Formula  Symmetry  Theory  Real permittivity ε′ at 633 nm  ε2 at 633 nm
Hf₃In  I4/mmm  r2SCAN meta-GGA  4.4  20